First-principles data

We ran r²SCAN on S_O (site 4 of 4) in YScTa2O8 in C2 (1 of 16 replaced) and found that its a-axis length is 7.032 angstrom, its unit cell dimension b is 10.98 angstrom, its lattice parameter c is 5.101 angstrom, its ⟨dNN⟩ at the dopant site is 2.368 angstrom and its change in average atomic volume is 4.961 %.
When Na4RuH6 in R-3c is calculated with r²SCAN, the a-axis length is 9.043 angstrom and the lattice parameter c is 11.26 angstrom.
We ran r²SCAN on ScSe in P63/mmc and found that its a-axis length is 3.821 angstrom and its lattice parameter c is 12.90 angstrom.
We ran r²SCAN on Mg3Zn4O7 in C2 and found that its a-axis length is 10.14 angstrom, its unit cell dimension b is 4.562 angstrom and its lattice parameter c is 7.226 angstrom.
We ran r²SCAN on In2GaAl2N5 in I-4m2 and found that its a-axis length is 3.273 angstrom and its lattice parameter c is 23.34 angstrom.
We ran HSE06 on Sb substituting for Te (site 2 of 2) in Ba4SeTe3 in Pmmm (1 in 12) and found that its a-axis length is 4.875 angstrom, its unit cell dimension b is 6.973 angstrom, its lattice parameter c is 9.894 angstrom, its mean dopant–neighbour distance over the 6 closest atoms is 3.502 angstrom and its change in average atomic volume is 0.261 %.
When Cl substituting for Br in Ba2HFBr2 in P-4m2 (1 in 8) is calculated with r²SCAN, the a-axis length is 4.520 angstrom, the lattice parameter c is 7.376 angstrom, the mean dopant–neighbour distance over the 9 closest atoms is 3.365 angstrom and the change in average atomic volume is -1.008 %.
We ran r²SCAN on GaAlBAs3 in Pm and found that its a-axis length is 6.654 angstrom, its unit cell dimension b is 3.785 angstrom and its lattice parameter c is 9.332 angstrom.
When Sr3AlO4F in I4/mcm is calculated with r²SCAN, the a-axis length is 6.765 angstrom and the lattice parameter c is 11.17 angstrom. In experiments on Sr3AlO4F (I4/mcm), a = 6.782, c = 11.144 Å.
When Cd_Ni in Fe2PtNiN in P4/mmm (1 of 6 replaced) is calculated with r²SCAN, the a-axis length is 3.847 angstrom, the lattice parameter c is 3.916 angstrom, the mean dopant–neighbour distance over the 2 closest atoms is 2.253 angstrom and the change in average atomic volume is 2.921 %.
When In substituting for Nb in NbAu2 in P6/mmm (1 in 9) is calculated with r²SCAN, the a-axis length is 4.682 angstrom, the lattice parameter c is 2.760 angstrom, the mean dopant–neighbour distance over the 14 closest atoms is 3.029 angstrom and the change in average atomic volume is 1.477 %.
We ran r²SCAN on CdMg4ZnO6 in Cm and found that its a-axis length is 11.98 angstrom, its unit cell dimension b is 3.305 angstrom and its lattice parameter c is 7.803 angstrom.